Calculated properties

Formula, Space group, Case, Theory, Formation enthalpy [eV per atom]
Ge3WN6, P3m1, -, r2SCAN, -0.15
Y2CuHfO6, "P21/m, No. 11", -, r2SCAN, -3.18
Hf6Zr2C, "P-3m1, No. 164", ISPIN = 1, r2SCAN, -0.24
Bi2UO6, Pca21, -, r2SCAN, -2.23
Sc7HfO4N4, "P4/mmm, No. 123", -, r2SCAN, -2.68
ZnNi3O4, "P63/mmc, No. 194", -, r²SCAN+U, -1.21
NiBe2, "Pnma, No. 62", -, r2SCAN, -0.35
YZn4Ge2, "R-3m, No. 166", -, r2SCAN, -0.18
Li5SiP3, "P21/c, No. 14", -, HSE06, -0.70
IrTa2O7, "P1, No. 1", -, r²SCAN+rVV10, -2.38
Cs2HgS2, "Pbam, No. 55", -, r²SCAN+rVV10, -1.05
Fe2O(O2)2, "I422, No. 97", -, r²SCAN+U, -0.94
MnAuSi2, "P4/mmm, No. 123", -, r2SCAN, -0.12
CsAgI2, "C2/c, No. 15", -, r2SCAN, -1.05
PtHfIrO6, "Pmn21, No. 31", -, r2SCAN, -1.77
Fe6InRh5O18, "P3, No. 143", -, r²SCAN+U, -1.40
Zn2TiMoN4, "R3m, No. 160", -, r2SCAN, -0.70
CrAl4C4, "P63/mmc, No. 194", -, r2SCAN, -0.05
calcium scandate (CaSc2O4), "Fd-3m, No. 227", -, r2SCAN, -3.67
Ge3MoSe6, "P1, No. 1", -, r²SCAN+rVV10, -0.39
Li5CuO3, "P3m1, No. 156", -, r2SCAN, -1.62
Bi2Mg3O7, "P-1, No. 2", ISPIN = 1, r²SCAN+rVV10, -2.06
CoSnF7, "P-1, No. 2", -, r²SCAN+U+rVV10, -2.40
Co2Au2O5, P-3m1, -, r²SCAN+U, -0.70